Ru (0001), bare, reaction HfCp(NMe2)3 → C11H22HfN3* + H* (by C-H scission; HfCp(NMe2)3 = (cyclopentadienyl)tris(dimethylamido)hafnium) at a full inhibitor layer of bis(dimethylamino)dimethylsilane (bound by SiMe2(NMe2)2 → SiC6H17N2* + ½ H2; 1.9 per nm²), less one molecule per cell,, 1.57 nm² cell by rev-vdW-DF2//r2SCAN+rVV10 (remark: not checked against measurements) => transition-state energy relative to the separated reactants -0.92 eV, barrier height measured from the adsorbed state 0.56 eV, shift of the transition-state energy by the inhibitor, inhibited less uninhibited surface, each at its best site 1.42 eV, ΔE_rxn (separated reactants → adsorbed products) -1.73 eV
bare TiN(100), reaction [C6H6N]* + SiH2I2 → I* + [C6H6N]SiH2I* at a full inhibitor layer of aniline (bound by aniline → C6H6N* + ½ H2; 4.5 per nm²), less one molecule per cell,, 1.78 nm² cell by optB88-vdW//r2SCAN+rVV10 (remark: not checked against measurements) => transition-state energy relative to the separated reactants 0.32 eV, barrier height measured from the adsorbed state 1.22 eV
amorphous Si3N4 with 4.3 NH2 and 4.3 NH per nm², reaction [C5H7O2]* + Mo(MeCp)(CO)2(NO) → [C5H7O2]Mo(MeCp)(CO)(NO)* + CO (Mo(MeCp)(CO)2(NO) = dicarbonyl(methylcyclopentadienyl)(nitrosyl)molybdenum) at a full inhibitor layer of acetylacetone (enol) (bound by Hacac + NH2* → C5H7O2* + NH3; 3.4 per nm²), less one molecule per cell,, 1.16 nm² cell by HSE06-D3(BJ)//r2SCAN+rVV10 (remark: not checked against measurements; an unconfirmed saddle; its edge-sharing tetrahedra may be unusually reactive; one patch of a glass that a learned potential made; the slab has a lower form) => transition-state energy relative to the separated reactants 1.11 eV, barrier height measured from the adsorbed state 1.95 eV
OH-terminated amorphous SiO2 (4.1 OH nm⁻²), reaction O-[C4H12NSi]* + Hf(OtBu)4 → O-Hf(OtBu)3* + [C4H12NSi]OtBu (Hf(OtBu)4 = tetrakis(tert-butoxo)hafnium) at a full inhibitor layer of bis(dimethylamino)dimethylsilane (bound by SiMe2(NMe2)2 + H* → SiC4H12N* + C2H7N; 2.1 per nm²), less one molecule per cell,, 1.45 nm² cell by rev-vdW-DF2//r2SCAN+rVV10 (remark: not checked against measurements; from a constrained structure, not a true saddle; one patch of a glass that a learned potential made; the reference layer relaxed to a lower form; the slab has a lower form) => transition-state energy relative to the separated reactants 1.13 eV
Cu (111), bare, reaction [C5H7N2]* + Ru(tmm)(CO)3 → [C5H7N2]Ru(tmm)(CO)2* + CO (Ru(tmm)(CO)3 = tricarbonyl(trimethylenemethane)ruthenium) at a full inhibitor layer of 1,3-dimethylimidazol-2-ylidene (bound by IMe → C5H7N2* + ½ H2; 3.4 per nm²), 1.48 nm² cell by rev-vdW-DF2//r2SCAN+rVV10 (remark: not checked against measurements; from a constrained structure, not a true saddle) => transition-state energy relative to the separated reactants 3.81 eV, barrier height measured from the adsorbed state 4.18 eV
W (110), bare, reaction Mo(MeCp)(CO)2(NO) → Mo(MeCp)(CO)(NO)* + CO* (Mo(MeCp)(CO)2(NO) = dicarbonyl(methylcyclopentadienyl)(nitrosyl)molybdenum) at a full inhibitor layer of acetic acid (bound by AcOH → C2H3O2* + ½ H2; 7.4 per nm²), less one molecule per cell,, 1.48 nm² cell by r2SCAN+rVV10 (remark: not checked against measurements; other bonds change too; the inhibitors move aside, over an unknown barrier; the top may be a constrained point on the way into the layer) => transition-state energy relative to the separated reactants 1.95 eV, shift of the transition-state energy by the inhibitor, inhibited less uninhibited surface, each at its best site 8.56 eV
OH-terminated amorphous Ta2O5 (4.7 OH nm⁻²), reaction O-H* + Ru(tmm)(CO)3 → O-Ru(CO)3(tmm·H)* (Ru(tmm)(CO)3 = tricarbonyl(trimethylenemethane)ruthenium) at a full inhibitor layer of acetylacetone (enol) (bound by Hacac + OH* → C5H7O2* + H2O; 3.1 per nm²), 1.27 nm² cell by r2SCAN+rVV10 (remark: not checked against measurements; one patch of a glass that a learned potential made; the slab has a lower form) => transition-state energy relative to the separated reactants 1.20 eV, barrier height measured from the adsorbed state 1.92 eV, shift of the transition-state energy by the inhibitor, inhibited less uninhibited surface, each at its best site 0.94 eV, ΔE_rxn (separated reactants → adsorbed products) 0.04 eV
amorphous Al2O3 with 7.2 OH per nm², reaction O-[C4H12NSi]* + AlMe2(OiPr) → O-AlMe(OiPr)* + [C4H12NSi]Me (AlMe2(OiPr) = isopropoxodimethylaluminium) at a full inhibitor layer of bis(dimethylamino)dimethylsilane (bound by SiMe2(NMe2)2 + H* → SiC4H12N* + C2H7N; 1.8 per nm²), less one molecule per cell,, 1.11 nm² cell by ωB97M-V//r2SCAN+rVV10 (remark: not checked against measurements; from a constrained structure, not a true saddle; one patch of a glass that a learned potential made; other bonds change too; the slab has a lower form) => transition-state energy relative to the separated reactants -0.85 eV, barrier height measured from the adsorbed state 1.72 eV